Computed values

| Compound | System | Method | Remark | Energy relative to the average O site (charge +2) [eV] |
|---|---|---|---|---|
| V_O in low-density a-InGaZnO4 (5.24 g/cm³) | O–(2 Ga, 1 Zn) sites, mean value | r2SCAN meta-GGA | a learned potential made the glass; not checked against measurements | 0.32 |